We ran WC on gallium replacing silicon (Ga_Si) (next to 3 Co and 6 Nb) in Co₃Nb₃GeSi₂ in P6̄, hexagonal (Ga doping level: 25%) and found that its total spin moment per cell is 2.3 μ_B and its maximum local spin moment is 0.373 μ_B.
When Si substituting for P in LaPS in Pnma (1 in 8) is calculated with PBEsol (remark: doubtful), the total spin moment per cell is 0.250 μ_B and the maximum local spin moment is 0.044 μ_B.
When titanium replacing cadmium (Ti_Cd) in wurtzite CdSe (Ti doping level: 12.5%) is calculated with DD-RSH-CAM, the total spin moment per cell is 2 μ_B and the maximum local spin moment is 1.644 μ_B.
We ran LDA on neutral oxygen in an interstitial position (Oᵢ) in ZnBa₂N₂ in I4/mmm, tetragonal (25-atom simulation cell) and found that its total spin moment per cell is 1.903 μ_B and its maximum local spin moment is 0.308 μ_B.
We ran TPSS on a neutral germanium vacancy (V_Ge) in Mg₂GeO₄ in Fddd, orthorhombic (28-atom simulation cell) and found that its total spin moment per cell is 4 μ_B and its maximum local spin moment is 0.755 μ_B.
We ran rVV10 on arsenic replacing sulfur (As_S) (site 3 of 4) in PtHf₃S₈ in C2/m, monoclinic (sublattice concentration 1/24) and found that its total spin moment per cell is 1 μ_B and its maximum local spin moment is 0.320 μ_B.
We ran BLYP on platinum replacing manganese (Pt_Mn) in MnLi₂F₅ in C2/c, monoclinic (sublattice concentration 1/4) and found that its total spin moment per cell is 3 μ_B and its maximum local spin moment is 3.546 μ_B.
When S substituting for O in EuMoO4 in C2/c (1 in 16) is calculated with TASK, the total spin moment per cell is 28 μ_B and the maximum local spin moment is 6.360 μ_B.